crystal; space group; functional; result; experimental value
Pb₃Po₂Br₂; C2/m; r²SCAN+rVV10 shifted to the HSE06 gap; "calculated blueshift of the absorption onset from the bandgap 0.17 eV; energy at which direct absorption first reaches 10 per micrometre 1.92 eV"; -
YSc₃Mg₃; P6₃/m; r2SCAN; cell volume per atom 25.2 Å3/atom; -
K₃CaCd₂F₉; P3̄m1; r2SCAN; "electric field gradient (EFG) Vzz at calcium nuclei -0.65 ×10²¹ V/m²; η of the EFG at Ca 0.00; magnitude of the Ca quadrupole coupling constant 0.646 MHz; highest zero-field quadrupole resonance frequency of the Ca nuclei 0.138 MHz; electric field gradient (EFG) Vzz at cadmium nuclei 0.58 ×10²¹ V/m²; η of the EFG at Cd 0.00"; -
Li₃MoO₄; Pmmn; HSE06; calculated Eg 1.36 eV; -
K₂MgPuCl₆; P2₁/c; r²SCAN+U; "calculated smallest direct gap 0.92 eV; calculated band-gap energy (incl. SOC) 0.50 eV"; -
LaY₃Co; Pm3̄m; r2SCAN; "interband part of Im ε(ω) at a photon energy of 3 eV 12; interband part of Im ε(ω) at a photon energy of 5 eV 3.3"; -
CsIrP; P4/nmm; r²SCAN+rVV10; "lightness in the CIE L*a*b* color space 59; a* (CIELAB colour) 1; b* -12; chroma C* 12"; -
hexagonal erbium manganite; P6₃cm; r²SCAN+U; Curie–Weiss temperature excluding 4f moments -137 K; -
Cu₂HfS₃; C2/m; HSE06; calculated Eg 1.57 eV; -
Pd9Au2Zn; P4/mmm; r2SCAN; cell volume per atom 15.2 Å3/atom; -
CuAuSi; Fmmm; r2SCAN; "orbital-resolved DOS at EF for Cu 3d (eV⁻¹ per Cu atom) 0.047; orbital-resolved DOS at EF for Au 5d (eV⁻¹ per Au atom) 0.057; orbital-resolved DOS at EF for Si 3p (eV⁻¹ per Si atom) 0.20"; -
Eu₂Ni₂Al₃; C2/m; r2SCAN; "electric field gradient (EFG) Vzz at europium nuclei -19.1 ×10²¹ V/m²; η of the EFG at Eu 0.72; magnitude of the Eu quadrupole coupling constant 417 MHz; highest zero-field quadrupole resonance frequency of the Eu nuclei 116 MHz; electric field gradient (EFG) Vzz at nickel nuclei 3.17 ×10²¹ V/m²; η of the EFG at Ni 0.60"; -
freieslebenite (AgPbSbS₃); -; HSE06; "calculated smallest direct gap 1.93 eV; calculated band-gap energy (incl. SOC) 1.62 eV; calculated minimum direct band gap with spin-orbit coupling 1.66 eV"; band gap = 1.5 eV (freieslebenite)
Zr2CoAu; Amm2; r2SCAN; ρλ product along the least favorable axis 39.4 ×10⁻¹⁶ Ω m²; -
Li₂Ag₂MgCl₆; C2/m; r2SCAN; calculated smallest direct gap 3.86 eV; -
α-cobalt metavanadate; -; r²SCAN+U; "electron effective mass along the b axis 2.4 m0; me* (4° from [100]) 11 m0; electron m* at 4° relative to the a–b plane normal 35 m0"; -